Calculated properties

[r2SCAN] Ce2PaS6 (#71): formation enthalpy = -2.1 eV/atom
[r2SCAN] Be2(BO3)I (#167): modulus of rigidity = 37.4 GPa, tensile modulus = 97.9 GPa, Poisson ratio (ν) = 0.31, crystal density = 3.31 g/cm^3, bulk modulus (K) = 78.0 GPa, universal elastic anisotropy (AU) = 9.3
[r²SCAN+U] MgCoFe2Ti3(PO4)6 (#1): distance between the nearest phosphorus and oxygen atoms = 1.49 angstrom, distance between the nearest titanium and oxygen atoms = 1.88 angstrom, distance between the nearest cobalt and oxygen atoms = 1.96 angstrom, distance between the nearest iron and oxygen atoms = 2.06 angstrom, distance between the nearest magnesium and oxygen atoms = 2.11 angstrom
[r2SCAN] Ni2PdCu6 (#187): electronic DOS at the Fermi energy = 0.47 per eV per atom
[r2SCAN] Hf2ZrSb (#63): reflectivity (450 nm) = 44 %, reflectivity (550 nm) = 46 %, reflectivity (633 nm) = 52 %, reflectivity (650 nm) = 53 %
[r²SCAN shifted to the HSE06 gap with spin–orbit coupling] HgCd4Te5 (R3m): theoretical absorption onset relative to the band gap = 0.00 eV, photon energy at which the direct absorption coefficient reaches 10 μm⁻¹ = 2.45 eV, 589 nm absorption coefficient due to k-conserving transitions = 8.2 per μm, maximum theoretical PV efficiency for a 0.5-micrometer-thick absorber (direct absorption only) = 23.7 %
[r²SCAN+rVV10] C36H38 (#2): energy separation ΔE to the next valence band = 0.75 eV
[r²SCAN+rVV10] Pb4La2O7 (P-1): me* (5° from [1−10]) = 0.53 m0, me* (6° from [110]) = 0.68 m0, me* (⊥ ab) = 26 m0
[r2SCAN] Zr2CuAl5 (#55): mean Bader effective charge QB of Zr = 0.90 e, mean Bader effective charge QB of Cu = -0.96 e, mean Bader effective charge QB of Al = -0.17 e
[HSE06] C4H6AgN3 (#33): theoretical Eg^dir = 4.92 eV, bandgap calculated with spin–orbit coupling (SOC) = 4.91 eV
[r²SCAN shifted to the HSE06 gap] AgAs3S5 (C2/m): long-wavelength index of refraction = 3.63, optical dielectric constant = 13.2, real part of the complex refractive index at 589 nm = 4.54, birefringence Δn at long wavelengths = 0.477, birefringence Δn at 589 nm = 1.597, photon energy at which the direct absorption coefficient reaches 1 μm⁻¹ = 1.02 eV
[r2SCAN] Ba2InOsO6 (#225): Curie-Weiss temperature θCW = -184 K
[r²SCAN with spin–orbit coupling] RbAuI3 (#12): energy separation of the spin-split valence bands = 0.00 meV, spin-splitting parameter α of the valence band = 0.00 eV Å, CB spin splitting = 0.00 meV, conduction band spin splitting parameter αc = 0.00 eV Å
[r2SCAN] In10GaSn4 (I4/m): In-5s N(EF) per eV per In atom = 0.10, In-5p N(EF) per eV per In atom = 0.16, Ga-4s N(EF) per eV per Ga atom = 0.056, Ga-4p N(EF) per eV per Ga atom = 0.15, Sn-5s N(EF) per eV per Sn atom = 0.052, Sn-5p N(EF) per eV per Sn atom = 0.17
[r²SCAN+rVV10] C14H18Cl2N2O2 (#2): distance between the nearest hydrogen and nitrogen atoms = 1.04 angstrom, distance between the nearest carbon and hydrogen atoms = 1.08 angstrom, distance between the nearest carbon and oxygen atoms = 1.35 angstrom, dNN(C–C) = 1.38 angstrom, distance between the nearest hydrogen and chlorine atoms = 2.08 angstrom
[r²SCAN+rVV10] Y5SnTe5 (C2/m): unscreened free-electron (Drude) plasma energy = 2.68 eV, lowest bare plasma energy over all polarisations = 2.45 eV, ħω of the lowest plasmon = 0.89 eV, transparency window width above the plasmon energy = 0.22 eV, solar-weighted absorptance of an optically thick sample = 68 %, light transmittance τv of a 10 nm layer = 51 %